Calculated properties

Task: estimate the r²SCAN+rVV10 result for the ligand transfer F* + SiCl(CH3)3 → Cl* + SiF(CH3)3, which hands Cl to a top Hf atom (originally bonded to 5 F and 3 O) on fluorinated monoclinic HfO2(-111), with 18.3 F per nm² (1.31 nm² cell) (remark: a surface atom is also pulled from its site; the product has a lower form; the starting site has a lower form; the surface is metastable, as it has a lower form).
Answer: length of the Cl–Hf bond formed in the reaction, in the product geometry 2.29 Å